When antisite As on the Sb sublattice (AsSb) in SbAs₃Se₆ (P2₁/m) (Δμ at the growth limit of lowest defect ΔHf) is calculated with r2SCAN+rVV10 with HSE06 band edges (remark: further charges may be stable), the defect formation energy of the 0 charge state for EF at the valence band edge is 0.03 eV and the defect formation energy of the -2 charge state for EF at the valence band edge is 1.78 eV.

When a Zn vacancy defect (VZn) in GaZnLa₃Se₇ (P6₃) (Δμ at the growth limit of lowest defect ΔHf) is calculated with r2SCAN+rVV10 with HSE06 band edges, the defect formation energy of the +2 charge state for EF at the valence band edge is 1.09 eV, the defect formation energy of the +1 charge state for EF at the valence band edge is 1.18 eV, the defect formation energy of the 0 charge state for EF at the valence band edge is 1.40 eV, the defect formation energy of the -1 charge state for EF at the valence band edge is 1.65 eV and the defect formation energy of the -2 charge state for EF at the valence band edge is 2.20 eV.

When Ni on Mg's site in Mg2ZnSeS2 (Cmc21) (in the growth that favours it most) is calculated with r2SCAN with HSE06 band edges, the defect formation energy of the +2 charge state for EF at the valence band edge is 0.74 eV, the defect formation energy of the +1 charge state for EF at the valence band edge is -0.08 eV, the defect formation energy of the 0 charge state for EF at the valence band edge is 0.57 eV, the defect formation energy of the -1 charge state for EF at the valence band edge is 3.29 eV and the defect formation energy of the -2 charge state for EF at the valence band edge is 7.64 eV.

When Mg substituting for Y (MgY) in Sr₆YAlB₆O₁₈ (R-3) (Δμ at the growth limit of lowest defect ΔHf) is calculated with r2SCAN with HSE06 band edges (remark: further charges may be stable), the defect formation energy of the 0 charge state for EF at the valence band edge is 0.80 eV and the defect formation energy of the -1 charge state for EF at the valence band edge is 2.43 eV.

When N substituting for O (NO) in calcium magnesium metasilicate (CaMgSi₂O₆) (C2/c) (Wyckoff position 8f (0.15, 0.49, 0.43), at the chemical potential limit most favorable to the defect) is calculated with r2SCAN with HSE06 band edges, the defect formation energy of the +1 charge state for EF at the valence band edge is 0.74 eV, the defect formation energy of the 0 charge state for EF at the valence band edge is 2.12 eV and the defect formation energy of the -1 charge state for EF at the valence band edge is 4.98 eV.

We ran r2SCAN with HSE06 band edges on Zr substituting for Y (ZrY) in KLYF (KLiYF₅) (P2₁/c) (Δμ at the growth limit of lowest defect ΔHf) and found that its defect formation energy of the +1 charge state for EF at the valence band edge is -6.38 eV, its defect formation energy of the 0 charge state for EF at the valence band edge is 0.86 eV and its defect formation energy of the -1 charge state for EF at the valence band edge is 10.23 eV.

When the H interstitial (Hᵢ) in Hf₂N₂S (P-3m1) (Δμ at the growth limit of lowest defect ΔHf) is calculated with r2SCAN with HSE06 band edges, the defect formation energy of the +1 charge state for EF at the valence band edge is 0.54 eV and the defect formation energy of the -1 charge state for EF at the valence band edge is 2.93 eV.

We ran r2SCAN with HSE06 band edges on S substituting for N (SN) in calcium cyanamide (CaCN₂) (R-3m) (Δμ at the growth limit of lowest defect ΔHf) and found that its defect formation energy of the +1 charge state for EF at the valence band edge is 1.80 eV, its defect formation energy of the 0 charge state for EF at the valence band edge is 4.46 eV, its defect formation energy of the -1 charge state for EF at the valence band edge is 7.32 eV, its defect formation energy of the -2 charge state for EF at the valence band edge is 12.28 eV and its defect formation energy of the -3 charge state for EF at the valence band edge is 17.71 eV.